Calculated properties

We ran DFT (r2SCAN) on La2Pt4AgAl3 (P-4m2) and found that its ratio of absorption cross-section to particle volume for a small sphere suspended in water at wavelengths of 400 to 700 nm is 21 μm²/μm³ and its ratio of absorption cross-section to particle volume for a small sphere suspended in water at wavelengths of 700 to 1350 nm is 5.7 μm²/μm³. We ran DFT (r2SCAN) on Sc2Fe3Al (P6_3/mmc) and found that its ratio of absorption cross-section to particle volume for a small sphere suspended in water at wavelengths of 400 to 700 nm is 15 μm²/μm³ and its ratio of absorption cross-section to particle volume for a small sphere suspended in water at wavelengths of 700 to 1350 nm is 4.3 μm²/μm³.